DFT results

Task: estimate the r²SCAN+D4 result for IrSeBr [C2/m, monoclinic].
Answer: density 8.47 g/cm³ and energy above competing phases 42 meV/atom

Task: estimate the optB86b-vdW result for Li2TeI6 [R-3, rhombohedral].
Answer: magnetic moment 0.00 μB/atom

Q: What does r²SCAN+rVV10 give for lithium osmium tungsten oxide (LiOsWO6) [Pbcn, orthorhombic]?
A: The magnetic moment is 0.33 μB/atom.

Task: estimate the r²SCAN+rVV10 result for strontium tin fluoride (SrSnF4) [P4/nmm, tetragonal].
Answer: bulk modulus 37 GPa

Q: What does DFT-HSE06 give for rubidium lead oxide (Rb2Pb3O7) [P31m, trigonal]?
A: The theoretical band gap is 1.81 eV.

Task: estimate the DFT-r2SCAN result for magnesium palladium platinum telluride (Mg2PdPtTe2) [P-4m2, tetragonal].
Answer: magnetic moment 0.00 μB/atom

Task: estimate the DFT-r2SCAN result for Lu3NiPd2In3 [P-62m].
Answer: density 10.45 g/cm³, energy above competing phases -16 meV/atom, cohesive energy 4.43 eV/atom and states at Fermi level 0.68 per eV per atom

Task: estimate the DFT-r2SCAN result for lanthanum platinum silicide (La2PtSi3) [Fddd, orthorhombic].
Answer: magnetic moment 0.00 μB/atom

Task: estimate the r²SCAN+rVV10 result for beryllium phosphide (Be3P2) [I4_1/acd, tetragonal].
Answer: formation energy -0.33 eV/atom

Task: estimate the r²SCAN+rVV10 result for RbAlGe3O8 [P-1].
Answer: density 4.66 g/cm³, energy above competing phases 18 meV/atom and cohesive energy 5.25 eV/atom

Task: estimate the DFT-r2SCAN result for Yb(NO2)2Cl [Pc, monoclinic].
Answer: formation energy -1.06 eV/atom

Task: estimate the DFT-r2SCAN result for NiIn3 intermetallic [P4/nmm, tetragonal] (no spin).
Answer: density 7.75 g/cm³, cohesive energy 3.09 eV/atom and states at Fermi level 0.46 per eV per atom

Task: estimate the DFT-PBEsol result for RbAlMo2O8 [P-3m1].
Answer: magnetic moment 0.00 μB/atom

Q: What does DFT-PBE give for ScAlGe [Cmcm]?
A: The formation energy is -0.59 eV/atom.

Q: What does DFT-HSE06 give for K2PtSe2 [Immm]?
A: The formation energy is -1.06 eV/atom.

Q: What does DFT-r2SCAN give for rubidium iron oxide (Rb2FeO3) [C2/c, monoclinic]?
A: The theoretical least direct gap is 1.14 eV.

Q: What does DFT-PBE give for lanthanum uranium nitride (LaUN2) [R-3m, rhombohedral]?
A: The magnetic moment is 0.22 μB/atom.

Q: What does DFT-r2SCAN give for Sr4FeOSe4 [R-3m, rhombohedral]?
A: The formation energy is -2.09 eV/atom.

Q: What does r²SCAN+rVV10 give for KNaZnSn intermetallic [Pmmn, orthorhombic]?
A: The magnetic moment is 0.00 μB/atom.

Task: estimate the DFT-r2SCAN result for FeOs3 intermetallic [P6_3/mmc, hexagonal].
Answer: volume 13.3 Å³/atom

Q: What does DFT-HSE06 give for PbCdTeO6 [P312, trigonal]?
A: The theoretical band gap is 2.15 eV.

Task: estimate the r²SCAN+U result for LiFeIn4O8 [F-43m].
Answer: formation energy -1.83 eV/atom

Task: estimate the DFT-PBE result for ZnBeF4 [P3121].
Answer: formation energy -2.73 eV/atom

Q: What does DFT-r2SCAN give for gadolinium copper silicide (GdCuSi) [P-6m2, hexagonal]?
A: The density is 7.16 g/cm³, the energy above competing phases is 14 meV/atom, the cohesive energy is 4.86 eV/atom and the states at Fermi level is 0.41 per eV per atom.

Task: estimate the DFT-r2SCAN result for Ca3Au [Pnma].
Answer: density 4.00 g/cm³, energy above competing phases 1 meV/atom, cohesive energy 2.92 eV/atom and states at Fermi level 0.87 per eV per atom

Task: estimate the DFT-r2SCAN result for lithium silver selenide (LiAgSe) [C2/m, monoclinic].
Answer: magnetic moment 0.00 μB/atom

Q: What does PET-MAD give for ZrPtSn [F-43m] (temperature: 1600)?
A: The difference between the largest and the smallest expansion along the cell's axes, from 300 K to 1600 K, in dynamics under a universal potential is 0.0 10⁻⁶/K.

Q: What does r²SCAN+rVV10 give for PbGeTe2 [Cm, monoclinic]?
A: The bulk modulus is 34 GPa.

Task: estimate the r²SCAN+rVV10 result for Li3Ca2(CN2)2(N3)3 [C2/m].
Answer: formation energy -0.53 eV/atom

Task: estimate the DFT-PBE result for potassium copper manganese sulfide (KCuMnS2) [Cccm, orthorhombic].
Answer: largest atomic moment 3.47 μB, magnetisation 0.00 T and lead of parallel spins over the best other order -485 meV per magnetic atom

Task: estimate the DFT-HSE06 result for cubic CsTaO3.
Answer: theoretical band gap 3.12 eV

Q: What does r²SCAN+U give for Ac2NiAlO6 [I4/mmm]?
A: The density is 8.97 g/cm³ and the energy above competing phases is 38 meV/atom.